Simulation summary

compound & space group & system & method & result \\
\hline
Ti$_{2}$NbMn$_{3}$ & P4/mmm, #123 & neutral titanium monovacancy, periodic cell with 24 atoms & PBEsol & density of states within about 0.4 eV of the Fermi level 1.031 states/eV per atom; spin polarisation near the Fermi level -33.22 %; net spin moment of the cell 8.097 μB; largest spin moment on one atom 1.409 μB \\
CuRe$_{2}$Co$_{3}$Si$_{3}$ & Amm2, #38 & - & LDA & density of states within about 0.4 eV of the Fermi level 0.927 states/eV per atom \\
SrPdZnGe$_{2}$ & I$\bar{4}$m2, #119 & neutral zinc-on-palladium antisite defect, periodic cell with 25 atoms & PBEsol & density of states within about 0.4 eV of the Fermi level 0.311 states/eV per atom \\
ordered Y$_{3}$In$_{0.75}$Al$_{0.25}$ & P4/mmm, #123 & neutral yttrium monovacancy (site 1 of 5), periodic cell with 32 atoms & PBEsol & density of states within about 0.4 eV of the Fermi level 1.155 states/eV per atom \\
NbVP & P31m & Mo substituting for V, 1 in 9 & LDA & density of states within about 0.4 eV of the Fermi level 0.581 states/eV per atom \\
MoNiAu$_{2}$ & P4mm, #99 & neutral nickel-on-gold antisite defect (next to 8 Au and 4 Ni), periodic cell with 32 atoms & PBEsol & density of states within about 0.4 eV of the Fermi level 0.740 states/eV per atom \\
VMo2NbS8 & Cm & - & HSE06+D3(BJ) & density of states within about 0.4 eV of the Fermi level 0.340 states/eV per atom \\
La$_{3}$In$_{3}$Ga & P$\bar{1}$, #2 & neutral gallium monovacancy, periodic cell with 28 atoms & LDA & density of states within about 0.4 eV of the Fermi level 1.002 states/eV per atom \\